DFT results

Pt-Hg-Ga compound Pt3HgGa2 (space group P6/mmm) by phonons alone in r²SCAN, at 300 K => mean free path of electrons at 300 K in r2SCAN 13.8 nm